According to DFT (PBEsol), La$_2$Ni$_4$ZnGe$_3$ (#99) has a net spin moment of 0.00 μ_B/atom.
According to DFT (r2SCAN), Ti$_2$TaSb$_2$ (#127) has a calculated bandgap of 0.00 eV.
According to r2SCAN, intrinsic part, bands filled at 300 K, Pd$_3$Ag$_6$Au$_2$ (#2) has an unconventional spin Hall conductivity (r²SCAN, spin polarisation along the spin flow) of 132 ħ/e S/cm and a spin Hall conductivity (r2SCAN) of 375 ħ/e S/cm.
According to r2SCAN+rVV10, Mg$_2$Ga$_2$Se$_5$ (0001) (#164) has an IP of 5.30 eV.